Formula & Space group & System & Theory & Remark & Result \\
\hline
Ga2Al3Sb5 & Cm & (11-20) surface, 4.3 Å film & PBEsol & - & IP 5.0 eV \\
TaW3Ag & Cm & - & r2SCAN & - & calculated bandgap 0.0 eV \\
Bi3SbTe6 & Cm & sheet, 1 layer & r2SCAN+D3(BJ) & - & avg. NN distance r$_{NN}$ 3.050 angstrom; vertical height h between the lowest and highest atoms 7.524 angstrom; unit-cell parameter a 4.341 angstrom; unit cell dimension b 7.536 angstrom \\
B6N3As2P & Cm & - & PBEsol & - & average distance from P to its 4 nearest neighbors 1.891 angstrom; average distance from As to its 4 nearest neighbors 2.001 angstrom \\
InGaAlAs3 & Pmm2 & - & PBEsol & - & formation energy from the elements -0.3 eV atom⁻¹ \\
tetragonal NiS & P4$_2$/mmc, No. 131 & v$_{S}^{0}$, 32-atom cell, S-rich & RPBE & doubtful: it includes the strain energy of another functional's geometry & E$_f$ 2.1 eV \\
monoclinic Fe$_2$PtNi (0 1 0) surface & C2/m, No. 12 & 8.0 Å film & PBE & - & E$_{surf}$ 2.0 J/m² \\
trigonal Ba$_3$Sr$_2$Ta$_2$Nb$_2$O$_{15}$ & P3m1, No. 156 & Nb$_{i}^{0}$, 24-atom cell & PBEsol & - & maximum host-atom displacement 0.413 angstrom \\